HSE06+D3 gives CuTiPS$_5$ (P$\bar{1}$) an atomic volume of 19.6 Å³/atom.